DFT results

According to r2SCAN + spin-orbit coupling, trigonal WMo3Te4Se4 (P3m1) has a spin splitting of the valence band of 470 meV and a SOC-induced conduction-band spin splitting of 17 meV.
According to r2SCAN + spin-orbit coupling, W3MoTe6Se2 (P-6m2) has a spin splitting of the valence band of 510 meV.
At the r2SCAN + spin-orbit coupling level, WMo2Se6 (P3m1) shows a spin splitting of the valence band of 500 meV.